Simulation summary

Compound	Space group	Case	Method	Result
Ti2ZnN	R-3m	-	PET-MAD-S 1.6 (machine-learned potential)	ΔEf -1.20 eV per atom
triclinic C9H7As3	P-1, No. 2	at 2 GPa	r2SCAN+D3(BJ)	maximum distance from H to its first-shell neighbors 1.088 Å; dilatation ΔV/V -15.35 %